| Formula | Case | Method | Remark | Result |
|---|---|---|---|---|
| gaseous Ni(NMe2)2⁻ | doublet, anion of: bis(dimethylamido)nickel | ωB97X-D3(BJ) | - | distance from central Ni to ligand N 1.845 Å; ∠N–Ni–N 180 ° |
| the gas-phase protolysis NiCl2 + N2H4 → Ni(NH2NH)Cl + HCl | - | ωB97X-D3(BJ) | a ground state's spin is unsure | new Ni–N bond length in the first product 1.78 Å; Mayer bond order (MBO) of the newly formed Ni–N bond in the first product 1.27; net atomic charge of Ni in the first product by Hirshfeld partitioning 0.31 e |